Calculated properties

## 2×1 reconstruction of clean Si$_{0.5}$Ge$_{0.5}$(001), band of the umbrella of CH3 bonded to Si (one mode per cell) at the reacting site after the step SiH3CH3(g) → SiH2CH3* + H* (at the two atoms of one dimer (bare Si and bare Si)), 2.5 nm² surface cell
PBEsol results
remark: the product may have lower forms
harmonic normal-mode frequency: 1204 cm^-1